{"compound": "Cs2TeAt6", "space_group": "I4/mmm", "method": "PET-MAD-S 1.6 (machine-learned potential)", "V/N [Å^3/atom]": 52}